Calculated properties

Re2WMoTe8 (Pm)
functional: PBEsol
remark: doubtful: it includes the strain energy of another functional's geometry
W3MoTe8–Re3MoTe8 mixing energy (Pm endmembers as reference): -8.449 meV/atom